crystal, case, method, remark, result
bare RuO2(110) surface, "ordered monolayer of the alcohol C4H10O (R-OH → RO* + H*, R = butyl, H* on a surface anion)", r2SCAN+rVV10 on rev-vdW-DF2 geometries, "not checked against measurements; r2SCAN+rVV10's magnetism here may be an artefact; a small difference, which magnifies errors; at one density or more, protons moved, so the layer isn't quite the equation's product; at one density or more, without spin, though the layer may be magnetic", differential reaction energy per molecule from 3.40 to 5.10 molecules/nm² (negative = favorable) -1.5 eV
bare Cu(110), "ordered monolayer of the amine C6H7N (R-NH2 → RNH2*, R = phenyl)", r2SCAN+rVV10 on rev-vdW-DF2 geometries, "not checked against measurements; a thicker slab binds a little more weakly; a small difference, which magnifies errors", differential reaction energy per molecule from 3.19 to 3.72 molecules/nm² (negative = favorable) -1.0 eV; differential reaction energy per molecule from 3.72 to 4.46 molecules/nm² (negative = favorable) -0.7 eV